DFT results

the reaction NO* → N* + O* on Al-terminated Al3Ta(110) was studied in harmonic transition-state theory on rev-vdW-DF2 (remark: this method missed its lab check on barriers), where its base-10 logarithm of the forward reaction rate constant in s⁻¹ at 200 °C equals 10.8, its base-10 logarithm of the forward reaction rate constant in s⁻¹ at 300 °C equals 11.2, its base-10 logarithm of the forward reaction rate constant in s⁻¹ at 400 °C equals 11.5 and its log₁₀(k_−1/s⁻¹), reverse step, per site with θ = 1 for each reacting adsorbate, T = 300 °C equals -16.7.
the reaction Si2* → 2 Si* on Al-terminated θ-CuAl2(001) was studied in harmonic transition-state theory on rev-vdW-DF2 (remark: this method missed its lab check on barriers; an earlier saddle may be higher; no saddle was found on the path), where its base-10 logarithm of the forward reaction rate constant in s⁻¹ at 200 °C equals 11.5, its base-10 logarithm of the forward reaction rate constant in s⁻¹ at 300 °C equals 11.9, its base-10 logarithm of the forward reaction rate constant in s⁻¹ at 400 °C equals 12.2 and its log₁₀(k_−1/s⁻¹), reverse step, per site with θ = 1 for each reacting adsorbate, T = 300 °C equals 6.3.